1. Ag₂Cu₃Pd₆ [R-3m], Pt_Pd defect (next to 6 Cu and 6 Pd), 16.7% Pt: r²SCAN a 2.759 Å, length of lattice vector c 72.56 Å, average distance from the impurity site to the 12 nearest atoms 2.698 Å, lattice volume change on a per-atom basis 0.186 %
2. ordered Sn₀.₁₂₅Si₀.₈₇₅C [R3m], P_Si defect (site 3 of 7), 4.76% P: r²SCAN a 3.136 Å, length of lattice vector c 61.88 Å, average distance from the impurity site to the 4 nearest atoms 1.836 Å, lattice volume change on a per-atom basis -0.248 %
3. AsGaIn₅Sb₅ [P3m1]: r²SCAN a 4.524 Å, length of lattice vector c 22.39 Å
4. AlNbO4 [F-43m]: r²SCAN a 8.273 Å
5. TaAl2 [Pnma]: r²SCAN a 5.674 Å, cell parameter along the b axis 3.826 Å, length of lattice vector c 8.846 Å
6. gamma-TiAl [P4/mmm], In substituting for Ti, 1 in 16: r²SCAN a 2.824 Å, length of lattice vector c 4.076 Å, average distance from the impurity site to the 12 nearest atoms 2.880 Å, lattice volume change on a per-atom basis 1.241 %
7. Ba₂HfNbO₆ [Fm-3m]: PBEsol a 8.215 Å, ρ_calc 7.691 g/cm^3, ⟨dNN⟩ 2.209 Å, average nearest-neighbor distance around Ba (CN = 12) 2.905 Å
8. Al₃CuLa₂Zn₄ [P-4m2], Cd_Al defect (4-fold site), 6.67% Cd: r²SCAN a 4.351 Å, length of lattice vector c 10.40 Å, average distance from the impurity site to the 4 nearest atoms 2.606 Å, lattice volume change on a per-atom basis 0.620 %
9. NbO₄V [P2/c], S_O defect (next to 2 Nb and 1 V), 1 in 16: HSE06 a 4.774 Å, cell parameter along the b axis 5.642 Å, length of lattice vector c 5.054 Å, average distance from the impurity site to the 3 nearest atoms 2.395 Å, lattice volume change on a per-atom basis 4.586 %
10. Hf₄Mn [I4/m], Zr_Hf defect, 1 in 20: r²SCAN a 7.810 Å, length of lattice vector c 3.233 Å, average distance from the impurity site to the 12 nearest atoms 3.093 Å, lattice volume change on a per-atom basis 0.167 %
11. Cu₆GaZn [P-6m2], Au_Cu defect (site 1 of 2), 1 in 18: r²SCAN a 5.178 Å, length of lattice vector c 4.241 Å, average distance from the impurity site to the 12 nearest atoms 2.648 Å, lattice volume change on a per-atom basis 2.462 %
12. AuInTe2 [Pbcn]: r2SCAN+D3(BJ) a 6.299 Å, cell parameter along the b axis 13.03 Å, length of lattice vector c 6.241 Å
13. Mo₂ReTe₈V [Pmm2], Br_Te defect (next to 2 Mo and 1 Re), 6.25% Br: r2SCAN+rVV10 a 3.497 Å, cell parameter along the b axis 14.21 Å, length of lattice vector c 6.209 Å, average distance from the impurity site to the 3 nearest atoms 2.624 Å, lattice volume change on a per-atom basis 0.272 %
14. IrScTi [P31m], Hf_Ti defect, 1 in 9: r²SCAN a 6.590 Å, length of lattice vector c 4.386 Å, average distance from the impurity site to the 2 nearest atoms 2.614 Å, lattice volume change on a per-atom basis 1.202 %
15. Ge2As2Te5 [P-3m1], Au substituting for Ge, 1 in 8: r2SCAN+rVV10 a 4.102 Å, length of lattice vector c 16.59 Å, average distance from the impurity site to the 6 nearest atoms 2.908 Å, lattice volume change on a per-atom basis -2.252 %
16. CaBi2O6 [P-31m]: r²SCAN a 5.534 Å, length of lattice vector c 4.999 Å